Computed values

crystal, space group, case, method, result
CuAu2TaTe4, P31, -, phonons at Γ and the response to a field (r2SCAN), static dielectric constant εs (AMSET input) 9.7; polar phonon effective energy ħω_eff 11 meV
SnGe2Si5, R-3m, -, HSE06 hybrid DFT, calculated energy gap 0.5 eV
Cd2Te3I4, P-3m1, -, r2SCAN+D4, V/N 36 A^3/atom
scandium nickel borocarbide, P4/mmm, -, r2SCAN meta-GGA, heat of formation -0.1 eV atom⁻¹
Sn3La4GeO14, R-3m, -, HSE06 hybrid DFT, calculated minimum direct energy gap 4.29 eV
CaMoO3, Pnma, -, "HSE06, on the structure from r2SCAN+U, of the electrons alone, at long wavelengths", birefringence Δn 0.146; n 2.573
Al2BeGeN4, I-42m, -, r2SCAN meta-GGA, heat of formation -1.2 eV atom⁻¹
BeSiO3, R-3c, "temperature: 300, mass of: Be, mass: 4.0", "Boltzmann equation in r2SCAN, with Be's mass set to 4", "relative coherence contribution to the lattice thermal conductivity at 300 K (BTE, r2SCAN, one element's mass changed) 8.15 %; r2SCAN BTE 4ph share of heat-carrying phonon scattering at T = 300 K with mass substitution on one element 12.4 %; phonon mean free path at 50% cumulative lattice thermal conductivity at 300 K (BTE, r2SCAN, one element's mass changed) 36.7 nm; κL along a at 300 K (BTE, r2SCAN, one element's mass modified) 13.38 W/mK; phonon thermal conductivity along the b axis at T = 300 K from r²SCAN Boltzmann transport calculations with the mass of one atomic species modified 13.38 W/mK; c-axis lattice thermal conductivity at 300 K from the Boltzmann transport equation in r2SCAN with the atomic mass of one element altered 17.24 W/mK"
IrV3O9, C2/c, -, r2SCAN+U, heat of formation -2.0 eV atom⁻¹
In2TlSe4, Fd-3m, -, r2SCAN meta-GGA, bulk modulus K 49 GPa
BiSiSe2, R-3m, -, r2SCAN+rVV10, heat of formation -0.1 eV atom⁻¹
TlTi2C MAX phase, -, -, r2SCAN meta-GGA, V/N 15 A^3/atom